First-principles data

Crystal & Space group & Theory & Near-Fermi-level density of states (DOS, window half-width ≈ 0.2 eV) [states/eV per atom] \\
\hline
Pt3 Rh5 & P4/mmm & HSE & 1.080 \\